Within r2SCAN molecular dynamics, one impact of a neutral 25 eV Ar atom on Si(111) bearing one H on each top Si atom, 5.2 per nm² of these then exchanged for F (straight down the normal, aimed 1.28 Å off the F atom sitting 1.6 Å above the top and 1.25 Å off the Si atom sitting 0.1 Å below the top, slab at 0 K) (remark: one trajectory, not a mean) is found to have a max. recoil energy (target H atoms) of 0.17 eV.